First-principles data

| Compound | Symmetry | System | Method | Result |
|---|---|---|---|---|
| RhLi7 | Fm-3m | +3.38% shear strain between [001] and [110] | optB88-vdW | electronic density of states near the Fermi level (within about 0.2 eV) 0.392 states/eV per atom; E(ε) − E(0) 1.392 meV/atom; shearing stress (τ) 0.811 GPa |
| Co3RhAl4 | Im-3m | - | MACE-MPA-0 (machine-learned potential) | G_VRH 110.9 GPa; VRH Young's modulus 279.5 GPa; elastic constant C11 306.6 GPa; elastic constant C12 137.7 GPa; elastic constant C44 133.1 GPa; Poisson's ratio (Voigt–Reuss–Hill average) 0.260 |